{"formula": "SrCaHf2O6", "sg": "P42/nmc", "xc": "evGW0", "computed energy band gap [eV]": 6.88}
{"formula": "TlScHf2N2", "sg": "P63/mmc", "xc": "DFT (LDA)", "computed energy band gap [eV]": 0.00}
{"formula": "Li₅Pd₃H₅", "sg": "P4/mmm", "xc": "DFT-r2SCAN", "computed energy band gap [eV]": 0.00}
{"formula": "Ga8Sn3O16", "sg": "P-3m1", "xc": "DFT-HSE06", "computed energy band gap [eV]": 2.85}